{"formula": "Ruddlesden-Popper O4Sr2Ti", "sg": "#139", "case": "Ta on the Ti site (TaTi), substitution level 1/9", "xc": "HSE", "substitution energy [eV]": 1.23}
{"formula": "Ba2CaReO6", "sg": "I4/m", "case": "(100) surface, 8.8 Å film", "xc": "HSE", "density of states within about 0.2 eV of the Fermi level [states/eV per atom]": 0.337}
{"formula": "monoclinic Cd4O7SeZn4", "sg": "#8", "case": "middle pair", "xc": "GGA-PBEsol", "interaction energy of the pair (negative for attraction) [eV]": -0.824}
{"formula": "Zr2Zn3", "sg": "Cmcm", "case": "(001) surface, 8.4 Å film", "xc": "GGA-PBEsol", "surface energy [J/m²]": 1.76}
{"formula": "monoclinic Ba3CaN2Sb2Zn2", "sg": "#6", "xc": "mTASK", "calculated band gap [eV]": 1.36}
{"formula": "orthorhombic Ru6V5Zn", "sg": "#65", "xc": "r2SCAN+SOC", "formation energy [eV per atom]": -0.34}
{"formula": "monoclinic As5Ga4In2Sb", "sg": "#6", "xc": "r²SCAN", "calculated gap between filled and empty levels [eV]": 0.000}
{"formula": "monoclinic NbO8TaY2", "sg": "#8", "case": "Mo on the Ta site (MoTa), substitution level 1/4", "xc": "HSE", "calculated widest gap near the Fermi level [eV]": 2.197, "calculated gap between filled and empty levels [eV]": 2.066, "net spin moment of the cell [μB]": 1}
{"formula": "Ta3NbN4", "sg": "Imm2", "case": "(100) surface, 7.3 Å film", "xc": "r²SCAN", "calculated band gap [eV]": 0.00}
{"formula": "SrGaBi", "sg": "Pnma", "case": "(110) surface, 8.4 Å film", "xc": "HSE", "density of states within about 0.2 eV of the Fermi level [states/eV per atom]": 0.157}
{"formula": "(010) orthorhombic Pb5S2SeTe2 surface", "sg": "#44", "case": "slab thickness = 6.2 Å", "xc": "HSE", "mean distance to the nearest neighbour [Å]": 2.819, "distance between the film's outermost nuclei [Å]": 3.641, "shortest distance between two atoms [Å]": 2.653}
{"formula": "(100) monoclinic Cl6MgMnRb surface", "sg": "#5", "case": "slab thickness = 13.0 Å", "xc": "HSEsol", "ionization potential [eV]": 8.00}
{"formula": "tetragonal ordered LiCl0.5Br0.5", "sg": "#115", "case": "neutral Br vacancy defect (VBr), 32 atoms per supercell, pure elements as reference", "xc": "r²SCAN", "formation energy [eV]": 4.65}
{"formula": "(100) tetragonal MnNi2W surface", "sg": "#139", "case": "slab thickness = 3.5 Å", "xc": "GGA-PBEsol", "net magnetic moment [μB per atom]": 0.85}
{"formula": "tetragonal ordered In0.5Al0.5S", "sg": "#140", "case": "neutral Al interstitial (Al_i), simulation box of 32 atoms", "xc": "r²SCAN", "density of states within about 0.4 eV of the Fermi level [states/eV per atom]": 0.103}
{"formula": "rhombohedral Al6BP7", "sg": "#160", "case": "neutral P vacancy defect (VP) (site 4 of 7), simulation box of 56 atoms", "xc": "r²SCAN", "largest spin moment on one atom [μB]": 0.095}